Simulation summary

Calculations on a (110)-cut slab of AlCoTiV (about 8 Å thick, with Zn for the outermost Al) with DFT (PBEsol) yield a magnetization M of 0.38 μB/atom.
Calculations on the Co4Ir3Pt(110) surface in P4mm (3.7 Å film) with DFT (PBEsol) yield a magnetization M of 1.00 μB/atom.